HSEsol gives the (010) face of Sc2InN3 in Pmmn, #59 (6.8 Å film) an ionization energy of 4.42 eV. HSEsol+SOC gives substitutional cadmium on the lead site (site 1 of 4) in Pb4Sn3S6Se in Cm, #8 (1 in 12) a calculated widest gap near the Fermi level of 0.212 eV and a calculated gap between filled and empty levels of 0.212 eV. HSEsol gives Cs4Se2TeS3 in P1 a calculated band gap of 1.75 eV. DFT (PBEsol) predicts that the neutral silver vacancy (next to 4 Ag and 8 Au) in Au7Ag5 in C2/m, #12 (36-atom cell, Au-rich) has a formation energy of 0.82 eV.